Computed values

HSE gives CaMgSi2O6 in C2/c a calculated band gap of 6.50 eV. HSE gives YNi₂GeP in I4mm, no. 107 a calculated band gap of 0.00 eV. HSE predicts that RbPuP₂S₇ in P2₁/c, no. 14 has a calculated band gap of 3.16 eV. HSE gives RbBeScTe₃ in Cmcm, no. 63 a calculated band gap of 1.62 eV.